Calculated properties

β1-trinickel silicide, at 300 K by r²SCAN -> median heat-carrier MFP 18 nm, median group velocity of heat-carrying phonons 3.2 km s⁻¹, median relaxation time of heat-carrying phonons 3.9 ps
Ca2O3Zn (Cmc21) by r²SCAN (remark: signs depend on the cell's orientation) -> SHG coefficient d33 3.92 pm/V, SHG coefficient d31 0.22 pm/V, SHG coefficient d32 0.10 pm/V